{"formula": "m-HfO₂", "case": "Ni-for-Hf substitution, spin state with total moment 2 μB for defect charge +2 and 1 μB for defect charge +1", "xc": "HSE06", "remark": "the same atoms are lower as another defect; the carrier changes its orbital on the way; a real capture probably passes through an excited state; the host also self-traps holes; from an extrapolated curve; such barriers missed their lab check, and real ones can be far lower", "Marcus capture barrier (hole capture at charge +1) [eV]": 0.11}
{"formula": "β-Ga₂O₃", "sg": "C2/m", "case": "Pt-for-Ga substitution, 6-fold O-coordinated Ga site, mean distance 2.00 Å, total magnetic moment 0 μB for q = +1 and 1 μB for q = 0", "xc": "HSE06", "remark": "from an extrapolated curve; such barriers missed their lab check, and real ones can be far lower", "Marcus capture barrier (electron capture at charge +1) [eV]": 0.12}
{"formula": "GaN", "case": "Cd–Si defect pair (Cd_Ga–Si_Ga), spin state with total moment 1 μB for defect charge +1 and 0 μB for defect charge 0", "xc": "HSE06", "remark": "from an extrapolated curve; such barriers missed their lab check, and real ones can be far lower", "Marcus capture barrier (hole capture at charge 0) [eV]": 0.05}
{"formula": "Si", "case": "Au interstitial defect, total spin moment of 1 μB in the 0 charge state and 0 μB in the -1 charge state, with a metastable structure in the 0 charge state", "xc": "HISS", "remark": "one charge is never the lowest (negative U); other motions may carry the capture; the carrier changes its orbital on the way; one vibration describes it poorly; from an extrapolated curve; such barriers missed their lab check, and real ones can be far lower", "Marcus capture barrier (hole capture at charge -1) [eV]": 0.05}
{"formula": "beta-Si₃N₄", "case": "Ag interstitial defect, spin state with total moment 0 μB for defect charge -1 and 1 μB for defect charge -2", "xc": "HISS", "remark": "one charge is never the lowest (negative U); one vibration describes it poorly; from an extrapolated curve; such barriers missed their lab check, and real ones can be far lower", "Marcus capture barrier (electron capture at charge -1) [eV]": 0.30, "Marcus capture barrier (hole capture at charge -2) [eV]": 1.84}
{"formula": "cubic diamond (C)", "case": "F on a lattice site, spin state with total moment 0 μB for defect charge +1 and 1 μB for defect charge 0", "xc": "HSE06", "remark": "other motions may carry the capture; such barriers missed their lab check, and real ones can be far lower", "Marcus capture barrier (hole capture at charge 0) [eV]": 1.32}
{"formula": "4H-SiC", "case": "Fe interstitial defect, total spin moment of 2 μB in the +2 charge state and 3 μB in the +1 charge state, with a metastable structure in the +2 charge state", "xc": "HISS", "remark": "a lower electronic state was found; such barriers missed their lab check, and real ones can be far lower", "Marcus capture barrier (hole capture at charge +1) [eV]": 0.00}
{"formula": "low quartz (SiO₂)", "case": "O vacancy, total spin moment of 1 μB in the +1 charge state and 0 μB in the 0 charge state, with a metastable structure in the +1 charge state", "xc": "HISS", "remark": "one charge is never the lowest (negative U); such barriers missed their lab check, and real ones can be far lower", "Marcus capture barrier (electron capture at charge +1) [eV]": 2.39, "Marcus capture barrier (hole capture at charge 0) [eV]": 0.00}